Calculated properties

DFT-PBEsol run on MgN3O6Rb (space group R3, rhombohedral) finished: bulk modulus K = 33 GPa
PET-OMAD-S (machine-learned potential) run on Be5CdTe6 (space group P31m, trigonal) finished: bulk modulus K = 54 GPa
SevenNet-l3i5 (machine-learned potential) run on Cu2GeSeTe3Zn (space group P1, triclinic) finished: bulk modulus K = 52 GPa
DFT-PBEsol run on Nb3Ni8V (space group Immm, orthorhombic) (remark: doubtful: it relaxed to a cell whose proportions differ from the given one's by over 8%) finished: bulk modulus K = 224 GPa
MACE-MPA-0 (machine-learned potential) run on Ag2Ga2Zn (space group P-3m1, trigonal) finished: bulk modulus K = 63 GPa
PET-OMAD-S (machine-learned potential) run on Pt2SiSnTi2 (space group P-4m2, tetragonal) finished: bulk modulus K = 157 GPa
HSE06+D3(BJ) run on Zr2S2SeTe (space group P3m1) finished: bulk modulus K = 40 GPa
PET-OMat-S (machine-learned potential) run on C2Ge2Nb3Ti (space group P3m1, trigonal) finished: bulk modulus K = 185 GPa
PET-OMat-S (machine-learned potential) run on Cr3MoV6 (space group Amm2, orthorhombic) finished: bulk modulus K = 200 GPa
DFT-PBEsol run on Al2La2SSe3 (space group Cm, monoclinic) finished: bulk modulus K = 67 GPa
DFT-HSE06 run on Al4CaGa3 (space group P4/mmm, tetragonal) finished: bulk modulus K = 62 GPa
SevenNet-0+D3(BJ) (machine-learned potential) run on AuInTe2 (space group P1, triclinic) finished: bulk modulus K = 33 GPa
DFT-PBEsol run on B1 GaN finished: bulk modulus K = 232 GPa [measured: bulk modulus = 208 GPa (rock salt, high-pressure phase, bulk sample, high-pressure X-ray diffraction)]
SevenNet-0 (machine-learned potential) run on Sc2InO (space group R-3m) (remark: doubtful: it relaxed to a cell whose proportions differ from the given one's by over 8%) finished: bulk modulus K = 107 GPa
DFT-PBEsol run on Zr2Co3Al (space group R-3m) finished: bulk modulus K = 179 GPa
PET-OMat-S (machine-learned potential) run on ScMo2B6 (space group P6/mmm) finished: bulk modulus K = 246 GPa
DFT-PBEsol run on N2PW3 (space group R32, rhombohedral) finished: bulk modulus K = 273 GPa
r²SCAN+rVV10 run on Zr2SnSe3Te3 (space group P3m1) finished: bulk modulus K = 29 GPa
PET-OMAD-S (machine-learned potential) run on RuZr2 (space group I4/mmm, tetragonal) finished: bulk modulus K = 131 GPa
MACE-MPA-0 (machine-learned potential) run on Br3ClGeRb2 (space group Immm, orthorhombic) finished: bulk modulus K = 16 GPa
MEAM (force field) run on MoPt4 (space group I4/m, tetragonal) finished: bulk modulus K = 271 GPa
DFT-r2SCAN run on Pb3MgSnTe5 (space group R3m) finished: bulk modulus K = 44 GPa
SevenNet-l3i5 (machine-learned potential) run on Al3CuTa4 (space group P3m1, trigonal) finished: bulk modulus K = 136 GPa
MACE-MPA-0 (machine-learned potential) run on CaO6Ta2 (space group P4/mmm, tetragonal) finished: bulk modulus K = 195 GPa
DFT-PBEsol run on C2Sc4SeSn (space group P-6m2, hexagonal) finished: bulk modulus K = 108 GPa
DFT-PBEsol run on AlCa2Ge (space group Cmcm, orthorhombic) finished: bulk modulus K = 49 GPa
PET-OMAD-S (machine-learned potential) run on BiBr6RbSr (space group P312, trigonal) finished: bulk modulus K = 10 GPa
PET-OMat-S (machine-learned potential) run on TaNbSi2C4 (space group P3m1) finished: bulk modulus K = 187 GPa
PET-OMAD-S (machine-learned potential) run on Ag2GeHgSe4 (space group I-42m, tetragonal) finished: bulk modulus K = 53 GPa
MACE-MPA-0 (machine-learned potential) run on Al2AsIn2NSb2 (space group Fmm2, orthorhombic) (remark: doubtful: it relaxed to a cell whose proportions differ from the given one's by over 8%) finished: bulk modulus K = 62 GPa
DFT-PBEsol run on AgCuSn4 (space group P4/mmm, tetragonal) finished: bulk modulus K = 69 GPa
PET-OMat-S (machine-learned potential) run on CuIrRh3 (space group Cm, monoclinic) finished: bulk modulus K = 236 GPa